Calculated properties

* electron-impact ion-pair formation from gas-phase ReO₂Cl₂ giving ReO₂Cl⁺ and Cl⁻: r2SCAN-D4//ωB97X-D3(BJ) (remark: not checked against measurements) 0 K thermochemical threshold energy 9.45 eV
* gas-phase dissociative ionization e⁻ + SnMeBr2 → SnBr2⁺ + CH3 + 2 e⁻: PBE0-D3(BJ)//ωB97X-D3(BJ) (remark: not checked against measurements) 0 K thermochemical threshold energy 10.42 eV
* the gas-phase ion-pair formation e⁻ + AcOnBu → nBu⁺ (rearranged) + OAc⁻ + e⁻, parent molecule: butyl acetate: B2GP-PLYP-D3(BJ)//ωB97X-D3(BJ) (remark: not checked against measurements) 0 K thermochemical threshold energy 7.58 eV
* gas-phase dissociative electron attachment e⁻ + MoO2Cl2(NHMe2) → MoOCl2(NHMe2) + O⁻: r2SCAN-D4//ωB97X-D3(BJ) (remark: not checked against measurements; a ground state's spin is unsure) 0 K thermochemical threshold energy 4.48 eV
* gas-phase dissociative electron attachment e⁻ + AlMe3(NH3) → AlMe3⁻ + NH3: CCSD(T)//ωB97X-D3(BJ) (remark: not checked against measurements) 0 K thermochemical threshold energy 1.02 eV
* the gas-phase ion-pair formation e⁻ + FeCl(CO)2 → Fe(CO)2⁺ + Cl⁻ + e⁻: PBE0-D3(BJ)//ωB97X-D3(BJ) (remark: not checked against measurements; a ground state's spin is unsure) 0 K thermochemical threshold energy 7.12 eV
* gas-phase dissociative electron attachment e⁻ + ZrCpBr2 → ZrCpBr + Br⁻: ωB97M-V//ωB97X-D3(BJ) (remark: not checked against measurements) 0 K thermochemical threshold energy 1.19 eV
* gas-phase EI fragmentation pathway NbFCl₃ + e⁻ → NbCl₃ + F⁺ + 2e⁻: B2GP-PLYP-D3(BJ)//ωB97X-D3(BJ) (remark: not checked against measurements) 0 K thermochemical threshold energy 22.96 eV
* gas-phase DEA reaction ReCl₄ + e⁻ → ReCl₃⁻ + Cl: ωB97M-V//ωB97X-D3(BJ) (remark: not checked against measurements; a ground state's spin is unsure) 0 K thermochemical threshold energy 0.69 eV
* dissociative attachment (e + IrBr → Ir⁻ + Br, gas phase): CCSD(T)//ωB97X-D3(BJ) (remark: not checked against measurements) 0 K thermochemical threshold energy 1.33 eV
* gas-phase dissociative electron attachment e⁻ + ZnCl2(NCMe) → ZnCl2⁻ + MeCN, NCMe: acetonitrile: B2GP-PLYP-D3(BJ)//ωB97X-D3(BJ) (remark: not checked against measurements) 0 K thermochemical threshold energy -0.43 eV
* electron-induced dipolar dissociation of gaseous Te(NCO)₂ into Te(NCO)⁺ and NCO⁻: B2GP-PLYP-D3(BJ)//ωB97X-D3(BJ) (remark: not checked against measurements) 0 K thermochemical threshold energy 7.66 eV